First-principles data

MoO2Br2* dissociation into MoO2Br* and Br* on the Si-terminated (112) surface of tetragonal MoSi2 with 8.1 preadsorbed Cl atoms per nm², 1.24 nm² of surface per periodic cell / harmonic transition-state theory on RPBE//rev-vdW-DF2 (remark: the layer has a lower arrangement that the search missed; the barrier may be far too high, as the path may not begin at the reactant's lowest pose; the saddle has no imaginary mode on a rigid slab; the surface itself rearranges; the layer rearranges into a higher form than its reference, and a lower one may exist; may include a further rebuilding of the surface; may be too fast, as any rise to the separated fragments isn't counted) / log10 of the reaction probability per collision from the gas (300 °C, if the layer doesn't block it): -37.2
the reaction Ru(EtCp)2* → Ru(EtCp)* + (EtCp)* on Ru(0001) precovered with 7.5 CO per nm², 1.59 nm² cell / harmonic transition-state theory on r2SCAN+rVV10//rev-vdW-DF2 (remark: the same calculation in rev-vdW-DF2 missed its lab check on clean surfaces' barriers; any barrier to entering the layer is left out; DFT didn't follow the whole path; may be too fast, as any rise to the separated fragments isn't counted) / log10 of the reaction probability per collision from the gas (300 °C, if the layer doesn't block it): 0.0
the reaction CH3CH(CH3)OH* → CH3CH(CH2)OH* + H* on Mo(110) precovered with 10.7 F per nm², 1.12 nm² cell / harmonic transition-state theory on optB88-vdW//rev-vdW-DF2 (remark: the same calculation in rev-vdW-DF2 missed its lab check on clean surfaces' barriers; the layer has a lower arrangement that the search missed; the layer rearranges into a higher form than its reference, and a lower one may exist; any barrier to entering the layer is left out; may be too fast, as any rise to the separated fragments isn't counted) / log10 of the reaction probability per collision from the gas (300 °C, if the layer doesn't block it): -2.5
the reaction O2* → 2 O* on Rh(211) precovered with 2.8 CH2CHCH2 per nm², 1.07 nm² cell / harmonic transition-state theory on optB88-vdW//rev-vdW-DF2 (remark: the same calculation in rev-vdW-DF2 missed its lab check on clean surfaces' barriers; any barrier to entering the layer is left out) / log10 of the reaction probability per collision from the gas (300 °C, if the layer doesn't block it): 0.0
Ir(hfac)(CO)2* → Ir(CF3C(O)CC(CF3)O)(CO)2* + H* on Ir(211) with 4.4 Al atoms nm⁻² preadsorbed, 1.82 nm² cell, hfac: hexafluoroacetylacetonate / harmonic transition-state theory on RPBE//rev-vdW-DF2 (remark: the barrier may be too high, as the path starts above the reactants' lowest state; may be too fast, as any rise to the separated fragments isn't counted) / log10 of the reaction probability per collision from the gas (300 °C): 0.0